DFT results

Hg2P3Cl (C2/c) (at 600 K) was studied in r2SCAN, where its single-grain lattice thermal conductivity κl (a axis, 100 nm grain) equals 0.70 W m-1 K-1, its κL along b in a single 100 nm grain equals 0.60 W m-1 K-1 and its lattice contribution to the thermal conductivity along c within one grain of size 100 nm equals 0.68 W m-1 K-1.
Within r2SCAN+U, BaFe2(PO4)2 (P1) (at 600 K) is found to have a single-grain lattice thermal conductivity κl (a axis, 100 nm grain) of 1.8 W m-1 K-1, a κL along b in a single 100 nm grain of 1.9 W m-1 K-1 and a lattice contribution to the thermal conductivity along c within one grain of size 100 nm of 1.1 W m-1 K-1.
Within r2SCAN, La6MnGe2S14 (P3) (at 300 K) is found to have a single-grain lattice thermal conductivity κl (a axis, 100 nm grain) of 1.1 W m-1 K-1, a κL along b in a single 100 nm grain of 1.1 W m-1 K-1 and a lattice contribution to the thermal conductivity along c within one grain of size 100 nm of 1.5 W m-1 K-1.
Gd5Lu3O12 (I2_12_12_1) (at 600 K) was studied in r2SCAN, where its single-grain lattice thermal conductivity κl (a axis, 100 nm grain) equals 3.3 W m-1 K-1, its κL along b in a single 100 nm grain equals 3.4 W m-1 K-1 and its lattice contribution to the thermal conductivity along c within one grain of size 100 nm equals 3.2 W m-1 K-1.
Within r2SCAN, Sr3HoRhO6 (R-3c) (at 300 K) is found to have a single-grain lattice thermal conductivity κl (a axis, 100 nm grain) of 3.0 W m-1 K-1, a κL along b in a single 100 nm grain of 3.0 W m-1 K-1 and a lattice contribution to the thermal conductivity along c within one grain of size 100 nm of 5.4 W m-1 K-1.
CaMgGe (Pnma) (at 300 K) was studied in r2SCAN, where its single-grain lattice thermal conductivity κl (a axis, 100 nm grain) equals 3.3 W m-1 K-1, its κL along b in a single 100 nm grain equals 3.6 W m-1 K-1 and its lattice contribution to the thermal conductivity along c within one grain of size 100 nm equals 3.2 W m-1 K-1.
SrSnS3 (Pnma) (at 300 K) was studied in r2SCAN, where its single-grain lattice thermal conductivity κl (a axis, 100 nm grain) equals 1.2 W m-1 K-1, its κL along b in a single 100 nm grain equals 2.8 W m-1 K-1 and its lattice contribution to the thermal conductivity along c within one grain of size 100 nm equals 1.2 W m-1 K-1.
K3Cu2O4 (Cmcm) (at 600 K) was studied in r2SCAN, where its single-grain lattice thermal conductivity κl (a axis, 100 nm grain) equals 1.2 W m-1 K-1, its κL along b in a single 100 nm grain equals 0.78 W m-1 K-1 and its lattice contribution to the thermal conductivity along c within one grain of size 100 nm equals 2.0 W m-1 K-1.
TmTaO4 (P2/c) (at 600 K) was studied in r2SCAN, where its single-grain lattice thermal conductivity κl (a axis, 100 nm grain) equals 3.0 W m-1 K-1, its κL along b in a single 100 nm grain equals 2.0 W m-1 K-1 and its lattice contribution to the thermal conductivity along c within one grain of size 100 nm equals 3.1 W m-1 K-1.
BaCaS2 (R-3m) (at 300 K) was studied in r2SCAN+rVV10, where its single-grain lattice thermal conductivity κl (a axis, 100 nm grain) equals 3.8 W m-1 K-1, its κL along b in a single 100 nm grain equals 3.8 W m-1 K-1 and its lattice contribution to the thermal conductivity along c within one grain of size 100 nm equals 2.5 W m-1 K-1.
Within r2SCAN, ZnMnGa4S8 (P-4) (at 300 K) is found to have a single-grain lattice thermal conductivity κl (a axis, 100 nm grain) of 4.4 W m-1 K-1, a κL along b in a single 100 nm grain of 4.4 W m-1 K-1 and a lattice contribution to the thermal conductivity along c within one grain of size 100 nm of 6.1 W m-1 K-1.
CoTe6O13 (P-1) (at 300 K) was studied in r2SCAN+U, where its single-grain lattice thermal conductivity κl (a axis, 100 nm grain) equals 1.3 W m-1 K-1, its κL along b in a single 100 nm grain equals 1.3 W m-1 K-1 and its lattice contribution to the thermal conductivity along c within one grain of size 100 nm equals 1.2 W m-1 K-1.
BeCr2O4 (Pnma) (at 300 K) was studied in r2SCAN+U, where its single-grain lattice thermal conductivity κl (a axis, 100 nm grain) equals 16 W m-1 K-1, its κL along b in a single 100 nm grain equals 23 W m-1 K-1 and its lattice contribution to the thermal conductivity along c within one grain of size 100 nm equals 21 W m-1 K-1.
Within r2SCAN, SrLaCuGaO5 (Cm) (at 300 K) is found to have a single-grain lattice thermal conductivity κl (a axis, 100 nm grain) of 2.2 W m-1 K-1, a κL along b in a single 100 nm grain of 1.6 W m-1 K-1 and a lattice contribution to the thermal conductivity along c within one grain of size 100 nm of 2.4 W m-1 K-1.
Zr2Ni2AlSb (I-42d) (at 300 K) was studied in r2SCAN, where its single-grain lattice thermal conductivity κl (a axis, 100 nm grain) equals 7.3 W m-1 K-1, its κL along b in a single 100 nm grain equals 7.3 W m-1 K-1 and its lattice contribution to the thermal conductivity along c within one grain of size 100 nm equals 6.5 W m-1 K-1.
Within r2SCAN, MgZn2F6 (P-31m) (at 600 K) is found to have a single-grain lattice thermal conductivity κl (a axis, 100 nm grain) of 2.7 W m-1 K-1, a κL along b in a single 100 nm grain of 2.7 W m-1 K-1 and a lattice contribution to the thermal conductivity along c within one grain of size 100 nm of 2.6 W m-1 K-1.